The Cuᵢ defect in ordered Ge₀.₂₅Si₀.₇₅ in P4̄m2, no. 115 (an ordered alloy) was studied in r2SCAN with HSE06 band edges (remark: a lower state may be missing; less sure for a partly filled d or f shell; may be too deep; only probably shallow; this method missed its lab check), where its (1+/0) level relative to the valence band maximum equals 0.77 eV and its (1+/0) level's depth below the conduction band minimum equals 0.15 eV.
polar orthorhombic (Pca21) Hf₀.₅Zr₀.₅O₂ with Ti on 3.12% of the cation sites (stress-free, one quasi-random Zr16Hf15TiO64 cell) was studied in DFT (r2SCAN) (remark: not checked against measurements), where its lattice parameter a equals 5.266 angstrom, its unit-cell parameter b equals 5.041 angstrom and its c equals 5.072 angstrom.
SiH₃SiH₂* → SiH₃* + SiH₂* on Co/Si-terminated CoSi(100) was studied in r2SCAN+rVV10//rev-vdW-DF2 (remark: the same calculation in rev-vdW-DF2 missed its lab check; the saddle has no imaginary mode on a rigid slab; the slab's lower magnetic state isn't used), where its ETS − EIS, with the adsorbed reactant as initial state equals 0.31 eV.
The P_Si–P_Si complex in β-silicon nitride in P6₃/m, no. 176 (charge +1, spin 1/2, about C1 symmetry, nucleus: N with 2 P at 1.58 to 2.08 Å and 1 Si at 1.73 Å, 2.08 Å from the atom with the most spin) was studied in PBEsol on HSE06 geometries (remark: this charge is never the stable one), where its isotropic part of the nitrogen-14 hyperfine tensor equals 118 MHz, its axial part b of the ¹⁴N hyperfine interaction (A∥ = a_iso + 2b) equals 7.54 MHz, its e²Qq/h (¹⁴N) equals -2.63 MHz and its Voronoi spin population of the atom equals 0.197 electrons.